Computed values

formula  case  method  remark  C 1s XPS binding energy referred to the vacuum level of the surface before adsorption and calibrated to a single measured peak [eV]
OH-terminated amorphous SiO2 (4.1 OH nm⁻²)  C atom (in C8H18MoN2; bonded to N and 3 C; C-N 1.44 Å, C-C 1.53 Å) of the adsorbed product of the step O-H* + O-Mo(NtBu)2(NMe2)* → (O)2Mo(NtBu)2* + HNMe2 (earlier: Mo(NtBu)2(NMe2)2 binds at O-H and loses NMe2 as HNMe2), surface concentration Γ = 0.69 nm⁻²  HSE06 ΔSCF on r2SCAN+rVV10 geometries  its lab check passed, but had no case like this; one small patch, and a learned potential made the glass; the surface is metastable, as it has a lower form; the product may have lower forms  291.83